crystal, space group, theory, result
Ti5CoSn3, P63/mcm, r²SCAN, V_zz(Co) -4.17 ×10²¹ V/m²; EFG asymmetry parameter η at the Co site 0.00; Co NQCC (absolute value) 42.3 MHz; highest-frequency Co NQR line 9.07 MHz; V_zz(Sn) -11.9 ×10²¹ V/m²; EFG asymmetry parameter η at the Sn site 0.62
Zr-Ta-Ni compound Zr3TaNi2, #42, r²SCAN, V_zz(Ta) -11.5 ×10²¹ V/m²; EFG asymmetry parameter η at the Ta site 0.57; Ta NQCC (absolute value) 879 MHz; highest-frequency Ta NQR line 182 MHz; V_zz(Ni) -1.71 ×10²¹ V/m²; EFG asymmetry parameter η at the Ni site 0.71
BaSe2O5, C2/c, r2SCAN+rVV10, V_zz(Ba) 7.56 ×10²¹ V/m²; EFG asymmetry parameter η at the Ba site 0.76; Ba NQCC (absolute value) 43.2 MHz; highest-frequency Ba NQR line 23.5 MHz; V_zz(Se) -38.6 ×10²¹ V/m²; EFG asymmetry parameter η at the Se site 0.61
Mn-Fe-Co compound MnFe6Co, #166, r²SCAN, V_zz(Mn) -0.61 ×10²¹ V/m²; EFG asymmetry parameter η at the Mn site 0.00; Mn NQCC (absolute value) 4.89 MHz; highest-frequency Mn NQR line 1.47 MHz; V_zz(Co) -0.15 ×10²¹ V/m²; EFG asymmetry parameter η at the Co site 0.00